Calculated properties

compound, symmetry, system, method, remark, result
sinoite (disilicon dinitride oxide), -, "Sc substituting for Si, net spin moment: 2 μB for charge +1, 1 μB for charge 0", HISS, "from an extrapolated curve; such barriers missed their lab check, and real ones can be far lower", Marcus barrier for hole capture in charge state 0 0.08 eV
wurtzite gallium nitride, "P63mc, #186", "In–N complex (In_Ga–N_i), net spin moment: 1 μB for charge +2, 2 μB for charge +1", HISS, "the pair isn't bound at some charges; such barriers missed their lab check, and real ones can be far lower", "Marcus barrier for conduction-band electron capture by the +2 charge state 1.23 eV; classical hole trapping barrier from configuration-coordinate potential energy curves, defect charge +1 before capture 0.04 eV; Marcus barrier for hole capture in charge state +1 0.05 eV"
wurtzite BeO, P63mc, "vacancy of O, net spin 0 μB at charge 0 and 1 μB at charge -1", HISS, "one charge is never the lowest (negative U); the carrier changes its orbital on the way; such barriers missed their lab check, and real ones can be far lower", Marcus barrier for conduction-band electron capture by the 0 charge state 0.00 eV
beta-gallium oxide, "C2/m, #12", "Au substituting for Ga, Ga site, CN = 6 (O), d_avg = 2.00 Å, M = 1 μB (q = -1), 0 μB (q = -2)", r²SCAN, "it has rearranged away from the named sites; one vibration describes it poorly; from an extrapolated curve; such barriers missed their lab check, and real ones can be far lower", Marcus barrier for conduction-band electron capture by the -1 charge state 0.25 eV